{"formula": "atomic O adsorbed on Ru(0001) precovered with 1.3 chd per nm²", "case": "1.59 nm² cell, chd: 1,3-cyclohexadiene", "xc": "RPBE//rev-vdW-DF2", "remark": "the same calculation in rev-vdW-DF2 missed its lab check on clean surfaces; the search may have missed a lower arrangement of the layer; the clean surface's cell may differ in width", "change in adsorption energy from the clean surface (positive if weaker) [eV]": -0.01}
{"formula": "CHOH on O-precovered Mo(110) (6.2 O/nm²)", "case": "1.12 nm² cell", "xc": "r²SCAN+rVV10//rev-vdW-DF2", "remark": "the same calculation in rev-vdW-DF2 missed its lab check on clean surfaces; an adsorbed state may be short-lived", "change in adsorption energy from the clean surface (positive if weaker) [eV]": 0.22}
{"formula": "MoO2Cl2 adsorbed on the Cl-precovered (4.8 nm⁻²), Si-terminated (112) surface of tetragonal MoSi2", "case": "1.24 nm² cell", "xc": "optB88-vdW//rev-vdW-DF2", "remark": "the same calculation in rev-vdW-DF2 missed its lab check on clean surfaces; the surface itself rearranges; the layer rearranges into a higher form than its reference, and a lower one may exist; an adsorbed state may be short-lived", "change in adsorption energy from the clean surface (positive if weaker) [eV]": 1.40}
{"formula": "CH3C(O)CHC(CH2)O on I-precovered Rh(111) (2.5 I/nm²)", "case": "1.57 nm² cell", "xc": "RPBE//rev-vdW-DF2", "remark": "the same calculation in rev-vdW-DF2 missed its lab check on clean surfaces; the clean surface's cell may differ in width", "change in adsorption energy from the clean surface (positive if weaker) [eV]": 0.22}
{"formula": "Cp adsorbed on Al/Ni-terminated NiAl(110) precovered with 6.4 Al(CH3) per nm²", "case": "0.94 nm² cell", "xc": "rev-vdW-DF2", "remark": "this method missed its lab check on clean surfaces; it binds differently on the clean surface", "change in adsorption energy from the clean surface (positive if weaker) [eV]": 1.72}
{"formula": "PF3 adsorbed on Ir(111) precovered with 5.6 CO per nm²", "case": "1.61 nm² cell", "xc": "optB88-vdW//rev-vdW-DF2", "remark": "the same calculation in rev-vdW-DF2 missed its lab check on clean surfaces; the clean surface's cell may differ in width", "change in adsorption energy from the clean surface (positive if weaker) [eV]": 0.08}